Q: What does harmonic transition-state theory on optB88-vdW//rev-vdW-DF2 give for the reaction Sc(CH3CH(CH2)CH3)Cp2* + H* → ScCp2* + CH3CH(CH3)CH3* on Al/Sc-terminated Al3Sc(111) (remark: the same calculation in rev-vdW-DF2 missed its lab check on barriers)?
A: The log10 k$_b$ (s⁻¹ per site, unit coverages) at 300 °C is -2.0.